revPBE run on Hf4NbN5 (space group I4/mmm), -2.4% biaxial strain in the (100) plane (remark: doubtful) finished: density of states within about 0.2 eV of the Fermi energy = 0.329 states/eV per atom
r²SCAN run on Co3Pd (space group Pmmm) finished: density of states within about 0.2 eV of the Fermi energy = 0.840 states/eV per atom, average Fermi velocity = 3.545 10⁵ m/s, degree of spin polarisation around EF = -69.07 %, largest on-site spin moment = 1.997 Bohr magnetons
GGA-PBE run on PdSi4TiZr2 (space group Pm), (010) biaxial strain, ε∥ = +2.4%, ε⊥ = 0 finished: density of states within about 0.2 eV of the Fermi energy = 0.558 states/eV per atom
r²SCAN run on AlLaNbO6Pb (space group F-43m) finished: density of states within about 0.2 eV of the Fermi energy = 0.535 states/eV per atom
GGA-PBE run on Nb2MoSi6 (space group Immm) finished: density of states within about 0.2 eV of the Fermi energy = 0.300 states/eV per atom
PBE+D3(BJ) run on MoPtS4 (space group P-6m2) finished: density of states within about 0.2 eV of the Fermi energy = 0.537 states/eV per atom
GGA-PBE run on CuGe2SrZn (space group I-4m2), (001) biaxial strain, ε∥ = +1.5%, ε⊥ = 0 finished: density of states within about 0.2 eV of the Fermi energy = 0.259 states/eV per atom, strain energy = 3.951 meV atom⁻¹, average in-plane stress (tensile positive) = 2.041 GPa
rev-vdW-DF2 run on MoSe4V (space group P-6m2) finished: density of states within about 0.2 eV of the Fermi energy = 0.272 states/eV per atom, degree of spin polarisation around EF = -28.28 %, largest on-site spin moment = 0.836 Bohr magnetons
r²SCAN run on As2Ga2PSb (space group I-4m2), fixed Ga2AlPAs2 cell finished: density of states within about 0.2 eV of the Fermi energy = 0.422 states/eV per atom
rev-vdW-DF2 run on CMo2Nb2O3 (space group P3m1), fixed Nb2Mo2CN3 cell finished: density of states within about 0.2 eV of the Fermi energy = 0.678 states/eV per atom
GGA-PBEsol run on In3CuS3Te2 (space group P-62m) finished: density of states within about 0.2 eV of the Fermi energy = 0.308 states/eV per atom
GGA-PBE run on Au5Sb (space group R32) finished: density of states within about 0.2 eV of the Fermi energy = 0.289 states/eV per atom
AM05 run on ZrTiVSi3 (space group Amm2) finished: density of states within about 0.2 eV of the Fermi energy = 0.478 states/eV per atom
r²SCAN run on rock salt titanium nitride, +1.5% [110] uniaxial strain finished: density of states within about 0.2 eV of the Fermi energy = 0.400 states/eV per atom, average Fermi velocity = 7.384 10⁵ m/s
GGA-PBEsol run on CGe3Si4 (space group Amm2) finished: density of states within about 0.2 eV of the Fermi energy = 0.135 states/eV per atom
GGA-PBE run on GeNi3PtSi3 (space group Pm) finished: density of states within about 0.2 eV of the Fermi energy = 0.295 states/eV per atom